DFT results

When cubic LiHfIrGe [No. 216] is calculated with DFT (PBEsol) (remark: without LO-TO splitting), the highest zone-center phonon frequency is 398 cm⁻¹.

When triclinic LuMoO<sub>4</sub>Cl [No. 2] (+2% biaxial strain parallel to (001), zero out-of-plane strain) is calculated with PET-OMat-S (machine-learned potential), the energy relative to the unstrained cell is 7.700 meV/atom and the mean in-plane stress, positive in tension is 3.407 GPa.